At the r²SCAN+U level, La2Mn2O7 (Fd-3m, no. 227) shows an electrons per atom (filled shells, La 5d) of 1.1, a band centre from the valence band top (filled shells, La 5d) of -2.59 eV, an electrons per atom (filled shells, La 4f) of 0.2, a band centre from the valence band top (filled shells, La 4f) of -1.61 eV, an electrons per atom (filled shells, Mn 3d) of 4.8 and a band centre from the valence band top (filled shells, Mn 3d) of -3.51 eV.
According to r2SCAN meta-GGA, Eu5V3O7S6 (Pmmn) has an electrons per atom (filled shells, O 2p) of 4.8, a band centre from the Fermi level (filled shells, O 2p) of -3.64 eV, an electrons per atom (filled shells, S 3p) of 4.6 and a band centre from the Fermi level (filled shells, S 3p) of -2.44 eV.
At the r²SCAN+U level, Ba3CeNp2O9 (P-3m1, no. 164) shows an electrons per atom (filled shells, Ba 5p) of 5.9, a band centre from the valence band top (filled shells, Ba 5p) of -13.36 eV, an electrons per atom (filled shells, Ce 5d) of 1.5, a band centre from the valence band top (filled shells, Ce 5d) of -4.12 eV, an electrons per atom (filled shells, Ce 4f) of 0.9 and a band centre from the valence band top (filled shells, Ce 4f) of -2.69 eV.
According to r²SCAN+rVV10, ordered Ga0.5Al0.5Sb (R3m, no. 160) has an electrons per atom (filled shells, Sb 5p) of 3.5 and a band centre from the valence band top (filled shells, Sb 5p) of -2.78 eV.
According to r²SCAN+rVV10, C19H16N2OS (P1, no. 1) has an electrons per atom (filled shells, N 2p) of 3.5, a band centre from the valence band top (filled shells, N 2p) of -4.87 eV, an electrons per atom (filled shells, S 3p) of 4.4 and a band centre from the valence band top (filled shells, S 3p) of -1.24 eV.
According to r²SCAN+rVV10, AgC2S2O6F6 (P-1) has an electrons per atom (filled shells, Ag 4d) of 9.4, a band centre from the valence band top (filled shells, Ag 4d) of -2.40 eV, an electrons per atom (filled shells, C 2p) of 1.4, a band centre from the valence band top (filled shells, C 2p) of -8.14 eV, an electrons per atom (filled shells, S 3p) of 1.4 and a band centre from the valence band top (filled shells, S 3p) of -6.30 eV.
According to r²SCAN+rVV10, 6H-RbMgCl3 (P63/mmc, no. 194) has an electrons per atom (filled shells, Rb 4p) of 6.0, a band centre from the valence band top (filled shells, Rb 4p) of -8.59 eV, an electrons per atom (filled shells, Cl 3p) of 5.8 and a band centre from the valence band top (filled shells, Cl 3p) of -1.42 eV.
At the r²SCAN+rVV10 level, VS2Cl2 (C2/m, no. 12) shows an electrons per atom (filled shells, V 3d) of 3.7, a band centre from the valence band top (filled shells, V 3d) of -2.02 eV, an electrons per atom (filled shells, S 3p) of 4.1, an electrons per atom (filled shells, Cl 3p) of 5.4 and a band centre from the valence band top (filled shells, Cl 3p) of -2.89 eV.
At the r²SCAN+rVV10 level, AgGa2Se4 (I-4, no. 82) shows an electrons per atom (filled shells, Ag 4d) of 9.7, a band centre from the Fermi level (filled shells, Ag 4d) of -3.47 eV, an electrons per atom (filled shells, Ga 4s) of 1.0, a band centre from the Fermi level (filled shells, Ga 4s) of -7.07 eV, an electrons per atom (filled shells, Ga 4p) of 1.8 and an electrons per atom (filled shells, Se 4p) of 4.5.
According to r2SCAN meta-GGA, Mn3CoRh2As3 (Amm2, no. 38) has an electrons per atom (filled shells, As 4s) of 1.6, a band centre from the Fermi level (filled shells, As 4s) of -12.71 eV, an electrons per atom (filled shells, As 4p) of 3.9 and a band centre from the Fermi level (filled shells, As 4p) of -5.05 eV.
At the r2SCAN meta-GGA level, IrPtB (P21/m, no. 11) shows an electrons per atom (filled shells, Ir 5d) of 7.8, a band centre from the Fermi level (filled shells, Ir 5d) of -3.66 eV, an electrons per atom (filled shells, Pt 5d) of 8.8, a band centre from the Fermi level (filled shells, Pt 5d) of -4.17 eV, an electrons per atom (filled shells, B 2p) of 2.4 and a band centre from the Fermi level (filled shells, B 2p) of -5.64 eV.
At the r²SCAN+rVV10 level, C17H13N3O2S (P-1) shows an electrons per atom (filled shells, N 2p) of 3.5, a band centre from the valence band top (filled shells, N 2p) of -3.68 eV, an electrons per atom (filled shells, S 3p) of 3.9 and a band centre from the valence band top (filled shells, S 3p) of -2.34 eV.
At the r²SCAN+rVV10 level, Pb3P2S8 (P213, no. 198) shows an electrons per atom (filled shells, Pb 6s) of 2.0, a band centre from the valence band top (filled shells, Pb 6s) of -6.62 eV, an electrons per atom (filled shells, Pb 6p) of 1.4, an electrons per atom (filled shells, P 3p) of 2.8, an electrons per atom (filled shells, S 3p) of 4.6 and a band centre from the valence band top (filled shells, S 3p) of -2.21 eV.
At the r²SCAN+rVV10 level, C20H20N10NiO2S4 (P-1, no. 2) shows an electrons per atom (filled shells, N 2p) of 3.6, a band centre from the valence band top (filled shells, N 2p) of -5.42 eV, an electrons per atom (filled shells, H 1s) of 0.5, a band centre from the valence band top (filled shells, H 1s) of -7.45 eV, an electrons per atom (filled shells, S 3p) of 4.3 and a band centre from the valence band top (filled shells, S 3p) of -2.98 eV.
At the r2SCAN meta-GGA level, CrSn2Se4 (Pbam) shows an electrons per atom (filled shells, Cr 3d) of 4.7, a band centre from the Fermi level (filled shells, Cr 3d) of -2.23 eV, an electrons per atom (filled shells, Sn 5s) of 1.7, a band centre from the Fermi level (filled shells, Sn 5s) of -6.00 eV, an electrons per atom (filled shells, Sn 5p) of 1.8 and an electrons per atom (filled shells, Se 4p) of 4.5.
According to r²SCAN+rVV10, Au2BiSb2 (R-3m, no. 166) has an electrons per atom (filled shells, Sb 5s) of 1.8, a band centre from the Fermi level (filled shells, Sb 5s) of -9.46 eV, an electrons per atom (filled shells, Sb 5p) of 3.4 and a band centre from the Fermi level (filled shells, Sb 5p) of -3.36 eV.
At the r2SCAN meta-GGA level, PuRhPdAu (Pmmm, no. 47) shows an electrons per atom (filled shells, Pd 4d) of 9.3, a band centre from the Fermi level (filled shells, Pd 4d) of -2.91 eV, an electrons per atom (filled shells, Au 5d) of 9.5 and a band centre from the Fermi level (filled shells, Au 5d) of -4.74 eV.
At the r2SCAN meta-GGA level, Ti2Mn2Ir2ZnAl (P-4m2, no. 115) shows an electrons per atom (filled shells, Zn 3d) of 9.9, a band centre from the Fermi level (filled shells, Zn 3d) of -7.33 eV, an electrons per atom (filled shells, Al 3p) of 2.7 and a band centre from the Fermi level (filled shells, Al 3p) of -3.64 eV.
According to r2SCAN meta-GGA, Hf2ZrAgN (P4/mmm, no. 123) has an electrons per atom (filled shells, Hf 5d) of 2.9, a band centre from the Fermi level (filled shells, Hf 5d) of -2.40 eV, an electrons per atom (filled shells, Zr 4d) of 2.9, a band centre from the Fermi level (filled shells, Zr 4d) of -2.27 eV, an electrons per atom (filled shells, Ag 4d) of 9.6 and a band centre from the Fermi level (filled shells, Ag 4d) of -5.17 eV.
At the r²SCAN+U+rVV10 level, Cs3Rb3VI8 (R-3m) shows an electrons per atom (filled shells, I 5p) of 5.7 and a band centre from the valence band top (filled shells, I 5p) of -1.56 eV.
According to r2SCAN meta-GGA, La4Ir (Cmce, no. 64) has an electrons per atom (filled shells, La 5d) of 2.1, a band centre from the Fermi level (filled shells, La 5d) of -1.44 eV, an electrons per atom (filled shells, La 4f) of 0.1, a band centre from the Fermi level (filled shells, La 4f) of -1.69 eV, an electrons per atom (filled shells, Ir 5d) of 7.9 and a band centre from the Fermi level (filled shells, Ir 5d) of -3.06 eV.
According to r2SCAN meta-GGA, AgCo3Pd2Se8 (R3m, no. 160) has an electrons per atom (filled shells, Se 4p) of 4.4 and a band centre from the Fermi level (filled shells, Se 4p) of -3.79 eV.
At the r2SCAN meta-GGA level, D019 Mg0.75Cd0.25 shows an electrons per atom (filled shells, Cd 4d) of 10 and a band centre from the Fermi level (filled shells, Cd 4d) of -9.29 eV.
At the r2SCAN meta-GGA level, La3Au7Ga4 (C2/m, no. 12) shows an electrons per atom (filled shells, La 5d) of 2.2, a band centre from the Fermi level (filled shells, La 5d) of -2.92 eV, an electrons per atom (filled shells, La 4f) of 0.2, a band centre from the Fermi level (filled shells, La 4f) of -2.21 eV, an electrons per atom (filled shells, Au 5d) of 9.6 and a band centre from the Fermi level (filled shells, Au 5d) of -4.94 eV.
According to r²SCAN+U, LiNiGeO4 (Imma, no. 74) has an electrons per atom (filled shells, Ni 3d) of 8.1, a band centre from the valence band top (filled shells, Ni 3d) of -3.68 eV, an electrons per atom (filled shells, Ge 4s) of 0.6, a band centre from the valence band top (filled shells, Ge 4s) of -8.04 eV, an electrons per atom (filled shells, Ge 4p) of 0.9 and a band centre from the valence band top (filled shells, Ge 4p) of -5.21 eV.
According to r2SCAN meta-GGA, ZrAlGe (Cmcm, no. 63) has an electrons per atom (filled shells, Zr 4d) of 3.3, a band centre from the Fermi level (filled shells, Zr 4d) of -2.21 eV, an electrons per atom (filled shells, Al 3p) of 2.1, a band centre from the Fermi level (filled shells, Al 3p) of -3.08 eV, an electrons per atom (filled shells, Ge 4s) of 1.4 and a band centre from the Fermi level (filled shells, Ge 4s) of -8.65 eV.
At the r²SCAN+rVV10 level, Y2InAs (Cmcm, no. 63) shows an electrons per atom (filled shells, Y 4d) of 1.9, an electrons per atom (filled shells, In 5s) of 1.1, a band centre from the Fermi level (filled shells, In 5s) of -5.74 eV, an electrons per atom (filled shells, In 5p) of 2.4, a band centre from the Fermi level (filled shells, In 5p) of -1.92 eV and an electrons per atom (filled shells, As 4s) of 1.5.
At the r2SCAN meta-GGA level, In2Ga7Sn (Cmmm, no. 65) shows an electrons per atom (filled shells, Ga 4p) of 1.9, a band centre from the Fermi level (filled shells, Ga 4p) of -3.97 eV, an electrons per atom (filled shells, Sn 5s) of 1.4, a band centre from the Fermi level (filled shells, Sn 5s) of -6.62 eV, an electrons per atom (filled shells, Sn 5p) of 2.3 and a band centre from the Fermi level (filled shells, Sn 5p) of -3.49 eV.
According to r2SCAN meta-GGA, Ta2NbSb (P42/mmc) has an electrons per atom (filled shells, Ta 5d) of 4.2, a band centre from the Fermi level (filled shells, Ta 5d) of -2.08 eV, an electrons per atom (filled shells, Nb 4d) of 4.4, a band centre from the Fermi level (filled shells, Nb 4d) of -2.02 eV, an electrons per atom (filled shells, Sb 5s) of 1.3 and a band centre from the Fermi level (filled shells, Sb 5s) of -10.95 eV.
At the r2SCAN meta-GGA level, BaEuCd4 (P6/mmm, no. 191) shows an electrons per atom (filled shells, Cd 4d) of 10 and a band centre from the Fermi level (filled shells, Cd 4d) of -8.99 eV.
According to r²SCAN+rVV10, PuTe (Pm-3m, no. 221) has an electrons per atom (filled shells, Pu 6d) of 2.2, an electrons per atom (filled shells, Pu 5f) of 5.6, a band centre from the Fermi level (filled shells, Pu 5f) of -0.85 eV, an electrons per atom (filled shells, Te 5s) of 1.5, a band centre from the Fermi level (filled shells, Te 5s) of -11.72 eV and an electrons per atom (filled shells, Te 5p) of 4.1.
At the r²SCAN+rVV10 level, Cs2AuBr4 (P4/mmm, no. 123) shows an electrons per atom (filled shells, Cs 5p) of 6.0, a band centre from the valence band top (filled shells, Cs 5p) of -7.78 eV, an electrons per atom (filled shells, Au 5d) of 9.5, a band centre from the valence band top (filled shells, Au 5d) of -3.77 eV, an electrons per atom (filled shells, Br 4p) of 5.5 and a band centre from the valence band top (filled shells, Br 4p) of -2.47 eV.